Calculated properties

[DFT-LDA] SrCuAs(11-20) surface (space group P-6m2, No. 187), 8.3 Å film: CBM depth below vacuum = 3.23 eV
[r2SCAN meta-GGA] ordered W0.4Mo0.6S1.8Se0.2, free-standing 2D crystal (remark: doubtful): CBM depth below vacuum = 4.15 eV
[DFT-LDA] AgCd2AlSe4(100) surface (space group I-42m, No. 121), 9.0 Å film: CBM depth below vacuum = 4.97 eV
[HSEsol] MgSnSi2O6, free-standing 2D crystal (remark: doubtful): CBM depth below vacuum = 0.68 eV
[HSE06 hybrid DFT] KRhSe2 (space group R3m), (11-20) surface, 7.7 Å film: CBM depth below vacuum = 2.95 eV
[HSEsol] ordered In0.8Ga0.2N(100) surface (space group Imm2, No. 44), 5.2 Å film: CBM depth below vacuum = 4.36 eV
[HSE06 hybrid DFT] ordered In0.6Ga0.4As0.2Sb0.8(100) surface (space group Imm2, No. 44), 4.4 Å film: CBM depth below vacuum = 3.77 eV
[DFT-LDA] Cd4ZnS4Se (space group R3m), (11-20) surface, 8.2 Å film: CBM depth below vacuum = 4.47 eV
[HSE12s] SrInAlGe2(11-20) surface (space group P3m1, No. 156), 8.7 Å film: CBM depth below vacuum = 3.41 eV
[TASK] Cd2HgTe3, (010) film, about 14 Å thick ({110} on the underlying cubic axes), with Se for the outermost Te: CBM depth below vacuum = 3.88 eV
[DFT (PBEsol)] K2OsO2Cl4(101) surface (space group I4/mmm, No. 139), 21.7 Å film: CBM depth below vacuum = 4.38 eV
[HISS] YAgS2(001) surface (space group P-42_1m, No. 113), 8.2 Å film: CBM depth below vacuum = 3.01 eV
[rev-vdW-DF2] Li2TiN2(11-20) surface (space group P-3m1, No. 164), 4.6 Å film: CBM depth below vacuum = 3.14 eV
[r2SCAN+D3(BJ)] KCaAs (space group P4/nmm), (100) surface, 5.1 Å film: CBM depth below vacuum = 1.59 eV
[HSE06 hybrid DFT] ordered In0.2Ga0.8P0.4As0.6(100) surface (space group I-4m2, No. 119), 4.0 Å film: CBM depth below vacuum = 3.49 eV
[DFT-LDA] trigonal Na3InCl6(0001) surface, 6.2 Å film: CBM depth below vacuum = 3.18 eV
[HSE06 hybrid DFT] LaTeO4F(010) surface (space group C2/m, No. 12), 7.6 Å film: CBM depth below vacuum = 3.42 eV
[SCAN+rVV10] La3BiSe2(10-10) surface (space group P-3m1, No. 164), 7.6 Å film: CBM depth below vacuum = 3.04 eV
[r2SCAN meta-GGA] ordered Ga0.5Al0.5As0.5Sb0.5(11-20) surface (space group R3m, No. 160), 4.2 Å film: CBM depth below vacuum = 3.65 eV
[DFT-LDA] Cs2BaI4(001) surface (space group C2/m, No. 12), 9.3 Å film: CBM depth below vacuum = 2.31 eV
[HSE06 hybrid DFT] NaCd4P3(11-20) surface (space group R-3m, No. 166), 4.3 Å film: CBM depth below vacuum = 2.63 eV
[HSE06 hybrid DFT] SrPtTeO6(11-20) surface (space group P312, No. 149), 7.9 Å film: CBM depth below vacuum = 4.72 eV
[HSE06+D3] GaCl (space group C2/m), sheet, 1 layer: CBM depth below vacuum = 3.57 eV
[r2SCAN meta-GGA] SnGe2 (space group I41/amd), (001) surface, 9.0 Å film, hydrogen-capped: CBM depth below vacuum = 4.00 eV